Within r²SCAN+rVV10, an orthorhombic (Pca2_1) Hf0.5Zr0.5O2(111) ferroelectric capacitor with Ru(0001) electrodes at zero bias (6 cation planes thick, ordered alloy, hcp Ru strained to fit the film, abrupt single-domain model, polarization counted from cubic fluorite, polarized from bottom to top, with one added H atom just above cation plane 4 from the bottom (by its place in the cubic fluorite), one per 45 Å², neutral cell, planes counted from the interface that the polarization points away from) (remark: not checked against measurements) is found to have an electronic density of states D(EF) in cation layer 1 of 0.092 per eV per cation, an electronic density of states D(EF) in cation layer 2 of 0.0056 per eV per cation, an electronic density of states D(EF) in cation layer 3 of 0.00031 per eV per cation, an electronic density of states D(EF) in cation layer 4 of 0.00034 per eV per cation, an electronic density of states D(EF) in cation layer 5 of 0.0077 per eV per cation and an electronic density of states D(EF) in cation layer 6 of 0.14 per eV per cation.

an orthorhombic (Pca2_1) Hf0.5Zr0.5O2(001) ferroelectric capacitor with Mo(110) electrodes at zero bias (8 cation planes thick, ordered alloy, bcc Mo strained to fit the film, abrupt single-domain model, polarization counted from cubic fluorite, with 1/2 H added for each outermost cation at its top interface, polarized toward the top interface, planes counted from the interface that the polarization points away from) was studied in r²SCAN+rVV10 (remark: not checked against measurements), where its electronic density of states D(EF) in cation layer 1 equals 0.085 per eV per cation, its electronic density of states D(EF) in cation layer 2 equals 0.0047 per eV per cation, its electronic density of states D(EF) in cation layer 3 equals 0.00023 per eV per cation, its electronic density of states D(EF) in cation layer 4 equals 1.9e-05 per eV per cation, its electronic density of states D(EF) in cation layer 5 equals 3.9e-05 per eV per cation and its electronic density of states D(EF) in cation layer 6 equals 0.00054 per eV per cation.

a shorted capacitor of wurtzite AlN (0001) between B-ended ZrB2(0001) electrodes (8 cation planes thick, AlB2-type ZrB2 strained to fit the film, abrupt single-domain model, planes counted from the interface that the polarization points away from) was studied in r²SCAN+rVV10 (remark: not checked against measurements), where its electronic density of states D(EF) in cation layer 1 equals 0.0046 per eV per cation, its electronic density of states D(EF) in cation layer 2 equals 0.00032 per eV per cation, its electronic density of states D(EF) in cation layer 3 equals 1.9e-05 per eV per cation, its electronic density of states D(EF) in cation layer 4 equals 1.3e-06 per eV per cation, its electronic density of states D(EF) in cation layer 5 equals 2.9e-06 per eV per cation and its electronic density of states D(EF) in cation layer 6 equals 3.7e-05 per eV per cation.

Within r²SCAN+rVV10, a shorted metal-ferroelectric-metal structure of Pca2_1 Hf0.5Zr0.5O2(001) with Ti-terminated TiN(111) as top and bottom electrodes (8 cation planes thick, ordered alloy, rock-salt TiN strained to fit the film, abrupt single-domain model, polarization counted from cubic fluorite, polarized from bottom to top, with one O vacancy between cation planes 3 and 4 from the bottom, on a site that is threefold in the bulk, one per 79 Å², neutral cell, planes counted from the interface that the polarization points away from) (remark: not checked against measurements; the film became distorted at an interface) is found to have an electronic density of states D(EF) in cation layer 1 of 0.24 per eV per cation, an electronic density of states D(EF) in cation layer 2 of 0.014 per eV per cation, an electronic density of states D(EF) in cation layer 3 of 0.0023 per eV per cation, an electronic density of states D(EF) in cation layer 4 of 0.00052 per eV per cation, an electronic density of states D(EF) in cation layer 5 of 0.0012 per eV per cation and an electronic density of states D(EF) in cation layer 6 of 0.015 per eV per cation.